Simulation summary

Sb-substituted anatase TiO2 with 4 of the Ti atoms replaced and 1 removed in every 16 formula units, energetically preferred among sampled configurations, mechanically free, P1 structure by PBEsol (remark: not checked against measurements) → lowest optical phonon frequency ω(Γ) for the 47-atom cell with no LO-TO correction 64 cm⁻¹, frequency of the hardest optical Γ mode in the 47-atom cell with no LO-TO correction 931 cm⁻¹
(Na, F) co-substituted perovskite BaTiO3 (1 Na on Ba sites and 1 F on O sites per 8 formula units), energetically preferred among sampled configurations, mechanically free, P1 structure by PBEsol (remark: not checked against measurements; functionals give different space groups) → lowest optical phonon frequency ω(Γ) for the 40-atom cell with no LO-TO correction 49 cm⁻¹, frequency of the hardest optical Γ mode in the 40-atom cell with no LO-TO correction 794 cm⁻¹
rutile TiO2 supercell (16 formula units) containing 1 interstitial H plus 1 Gd substituting for Ti, energetically preferred among sampled configurations, mechanically free, P1 structure by PBEsol (remark: not checked against measurements; the rutile cell can't hold a distortion that may lower it) → lowest optical phonon frequency ω(Γ) for the 49-atom cell with no LO-TO correction 48 cm⁻¹, frequency of the hardest optical Γ mode in the 49-atom cell with no LO-TO correction 3157 cm⁻¹